Computed values

r²SCAN+rVV10 run on carbon (No. 194), graphite-type, tensile axis ∥ [2-1-10], all other σij = 0 finished: length of the most stretched C–C bond at 37.5% tensile strain = 1.837 angstrom